Computed values

crystal	space group	case	method	remark	VBM depth below vacuum [eV]
KPbF2Br	Cmcm	(110) surface, 10.8 Å film	optB86b-vdW	-	5.5
CrSeI	Pmmn	sheet, 1 layer	r²SCAN+rVV10+SOC	-	5.6
CmCl3	P63/m	(0001) surface, 10.3 Å film	DFT (PBEsol)	-	6.6
(001)-oriented AgBaF5 surface	P-1, No. 2	7.6 Å film	DFT (r2SCAN)	-	8.8
CuZnAs	F-43m	(110) surface, 4.1 Å film	hybrid DFT (HSE06)	doubtful: this k-mesh is coarse for a metal	4.1
(100)-oriented ZnHg2S3 surface	Cmc21, No. 36	12.1 Å film	DFT (PBEsol)	-	5.8
(010)-oriented RuKO3 surface	P21/c, No. 14	8.2 Å film	BEEF-vdW	doubtful	4.5
Cd4ZnTe5	Cm	(010) surface, 6.8 Å film	hybrid DFT (HSE06)	-	5.7